At the rev-vdW-DF2 level, FeBN₂ (P3̄m1, trigonal) shows a ΔHf of -0.47 eV/atom.
According to PBE, Ti₂V₂Si₃Pd (Pmmm, orthorhombic) has a ΔHf of -0.47 eV/atom.
According to LDA, Pt3S2Se4 (Cm) (remark: doubtful: it includes the strain energy of another functional's geometry) has a ΔHf of -0.45 eV/atom.
At the r2SCAN+rVV10 level, ordered GeS₀.₂₅Se₀.₅Te₀.₂₅ (Cm, monoclinic) (remark: doubtful: it includes the strain energy of another functional's geometry) shows a ΔHf of -0.14 eV/atom.
At the r2SCAN level, BiTaCl₈ (P2, monoclinic) (remark: doubtful: it includes the strain energy of another functional's geometry) shows a ΔHf of -1.39 eV/atom.
At the PBE level, antiperovskite Co₃ZnN shows a ΔHf of -0.11 eV/atom.
According to PET-OMat-S (machine-learned potential), ordered Mg₀.₅Zn₀.₅Te (P3m1, trigonal) has a ΔHf of -0.66 eV/atom.
According to r2SCAN, Na₃F₂Cl (C2/c, monoclinic) has a ΔHf of -2.58 eV/atom.
According to r2SCAN, ordered GaP₀.₄As₀.₆ (Imm2, orthorhombic) has a ΔHf of -0.48 eV/atom.
At the PBE level, Ir₃Te₅Se (Cm, monoclinic) shows a ΔHf of -0.30 eV/atom.
According to PBE, Tm₃Co₃Ga₈ (Immm, orthorhombic) has a ΔHf of -0.49 eV/atom.
According to MACE-MPA-0 (machine-learned potential), Gd2GaAlO6 (R-3) has a ΔHf of -3.09 eV/atom.